Calculated properties

AlAsGaSb (#160); PET-OMat-S (machine-learned potential); bulk modulus: 52 GPa
AlAsAuI (#160), ε$_{biax}$ = +0.8% in the (0001) plane; PBE; volume: 28.7 Å³/atom
O$_2$TeY$_2$ (#139); PBE (remark: without LO-TO splitting); highest zone-center phonon frequency: 500 cm-1
GeSi3O8 (C2/m), +1.6% biaxial strain in the (001) plane; PET-OMat-S (machine-learned potential); energy relative to the unstrained cell: 6.783 meV/atom; mean in-plane stress, positive in tension: 7.992 GPa